Calculated properties

Compound, Symmetry, Method, Result
intermetallic Sr6RhBi2, P2_1/c, r²SCAN+rVV10, mean atomic volume 39.6 Å3/atom
C26H24CoF2N8O10, P-1, r²SCAN+rVV10, heat of formation -0.42 eV/atom